First-principles data

tetragonal Ti$_5$TaSb$_2$ (P$\bar{4}$m2, No. 115), neutral Ti on the Ta site, simulation box of 32 atoms by r2SCAN meta-GGA => DOS within ~0.4 eV of E$_F$ 1.325 states/eV per atom
Ta2Sn3Se10 (P-1), neutral Ta vacancy, 30-atom cell by rVV10 => DOS within ~0.4 eV of E$_F$ 0.356 states/eV per atom
orthorhombic Zr$_4$GaC$_2$ (Cmcm, No. 63), neutral vacant Ga site, simulation box of 42 atoms by HSE06 hybrid DFT => DOS within ~0.4 eV of E$_F$ 0.425 states/eV per atom
tetragonal Ti$_3$MoGa$_2$ (P4/mmm, No. 123), Al substitutional on Ga, 1 in every 8 substituted by r²SCAN+SOC => DOS within ~0.4 eV of E$_F$ 0.636 states/eV per atom
BaPt4Pd8 (C2/m), neutral Pt-on-Pd antisite (14-fold site), 26-atom cell by rMS-RPBEl => DOS within ~0.4 eV of E$_F$ 1.196 states/eV per atom
monoclinic Ti$_5$MoSe$_8$ (Pm, No. 6), intermediate pair by GFN1-xTB (tight binding) => DOS within ~0.4 eV of E$_F$ 2.312 states/eV per atom
CoCuAl4 (P3m1) by MS-PBEl => DOS within ~0.4 eV of E$_F$ 0.408 states/eV per atom, spin polarisation near the Fermi level -17.80 %, maximum site-projected spin moment 0.907 μB
trigonal CsRb$_3$K$_2$As$_2$ (P3m1, No. 156), Sn substitutional on As (next to 1 Cs, 3 K and 7 Rb), 1 in every 8 substituted by DFT (PBEsol) => DOS within ~0.4 eV of E$_F$ 0.630 states/eV per atom